Calculated properties

At the B2GP-PLYP-D3(BJ)//ωB97X-D3(BJ) level, the gas-phase dissociation Co(NH2)(iPr-amd) → Co(NH2) + iPr-amd (iPr-amd: N,N'-diisopropylacetamidinato) (remark: not checked against measurements) shows a bond dissociation energy at 0 K of 4.38 eV.
According to r2SCAN-D4//ωB97X-D3(BJ), the gas-phase dissociation CoCp(CO)(CNMe) → Co(CO)(CNMe) + Cp (CNMe: methyl isocyanide) (remark: not checked against measurements) has a bond dissociation energy at 0 K of 3.53 eV.
According to CCSD(T)//ωB97X-D3(BJ), the gas-phase dissociation NiCl2(OMe2) → NiCl2 + Me2O (remark: not checked against measurements) has a bond dissociation energy at 0 K of 1.00 eV.
According to PBE0-D3(BJ)//ωB97X-D3(BJ), the gas-phase dissociation LaCp2Br → LaCpBr + Cp (remark: not checked against measurements) has a bond dissociation energy at 0 K of 4.29 eV.
According to r2SCAN-D4//ωB97X-D3(BJ), the reaction TaCl4(NiPr2)(g) → TaCl3(NiPr2)(g) + Cl(g) (remark: not checked against measurements) has a bond dissociation energy at 0 K of 3.77 eV.
According to CCSD(T)//ωB97X-D3(BJ), the reaction FeI(CO)3(g) → Fe(CO)3(g) + I(g) (remark: not checked against measurements; some of this molecule's thresholds have a large triples correction; a ground state's spin is unsure; spin-contaminated) has a bond dissociation energy at 0 K of 2.54 eV.
According to PBE0-D3(BJ)//ωB97X-D3(BJ), gas-phase Fe(C6H6)(C4H6) fragmentation yielding Fe(C4H6) and C6H6 (ligand: butadiene) (remark: not checked against measurements; the double hybrid and the other functionals disagree) has a bond dissociation energy at 0 K of 1.41 eV.
At the PBE0-D3(BJ)//ωB97X-D3(BJ) level, the gas-phase dissociation Y(iPr-fmd)3 → Y(iPr-fmd)2 + iPr-fmd (iPr-fmd: N,N'-diisopropylformamidinato) (remark: not checked against measurements) shows a bond dissociation energy at 0 K of 5.12 eV.